We ran r²SCAN on tetragonal Sc₄Sb₂O [I4/mmm, no. 139] and found that its density is 5.21 g/cc, its signed distance to the hull of all other phases (positive above) is 89 meV atom⁻¹, its cohesive energy is 5.01 eV/atom and its electronic DOS g(EF) is 0.53 per eV per atom. In the lab, HgI2 (α (red, tetragonal), P42/nmc) shows a density of 6.3 g/cm³. We ran r2SCAN+D4 on cubic HgI₂ [Pa3̄, no. 205] and found that its density is 5.65 g/cc and its signed distance to the hull of all other phases (positive above) is 53 meV atom⁻¹. We ran r²SCAN on orthorhombic V₂MnSi₆ [C222, no. 21] and found that its density is 4.96 g/cc, its signed distance to the hull of all other phases (positive above) is 16 meV atom⁻¹, its cohesive energy is 4.88 eV/atom and its electronic DOS g(EF) is 0.24 per eV per atom. When hexagonal SrPa₂O₆ [P6₃/mcm, no. 193] is calculated with r²SCAN, the density is 6.74 g/cc and the cohesive energy is 7.17 eV/atom.